GaNaTe₂ (space group I4/mcm) by r²SCAN => Eg (r2SCAN, no SOC) 0.50 eV
Al₂Fe (space group Fd-3m) by r²SCAN => shear elastic modulus 66.5 GPa, modulus of elasticity 167 GPa, Poisson ratio 0.26, density 4.46 g/cm3, incompressibility K 115 GPa, AU 0.30
Ta8Nb2Au (space group C2/m) by r²SCAN => imaginary part of the dielectric constant due to interband transitions at 3 eV 15, imaginary part of the dielectric constant due to interband transitions at 5 eV 15
Pb₃FeZr₅ (space group P6₃/mcm) by r²SCAN => avg. Bader vol. (Zr) 17.3 Å^3, avg. Bader vol. (Fe) 19.3 Å^3, avg. Bader vol. (Pb) 30.7 Å^3